First-principles data

- titanium gold indium carbide (Ti4AuInC2) (No. 187): GGA-PBEsol (remark: without LO-TO splitting) highest zone-center phonon 640 cm-1
- Y4AsP2Se (No. 10): MACE-MPA-0 (machine-learned potential) (remark: without LO-TO splitting) highest zone-center phonon 282 cm-1
- BaSrCa2P2O (I4mm), -1% uniaxial strain along [001]: HSE (remark: without LO-TO splitting) highest zone-center phonon 377 cm-1
- Ti-Al compound Ti2Al3 (No. 83): HSE (remark: without LO-TO splitting) highest zone-center phonon 349 cm-1
- lithium sulfide (LiS8) (No. 12): rVV10 (remark: without LO-TO splitting) highest zone-center phonon 665 cm-1
- ordered GeS1.5Se0.5 (No. 6): rVV10 (remark: without LO-TO splitting) highest zone-center phonon 340 cm-1
- Pt5In (P-62m), +1.6% biaxial strain in the (0001) plane, other dimensions held: PET-OMat-S (machine-learned potential) (remark: without LO-TO splitting) highest zone-center phonon 164 cm-1
- Mg2Cd3S5 (R-3m): r²SCAN (remark: without LO-TO splitting) highest zone-center phonon 365 cm-1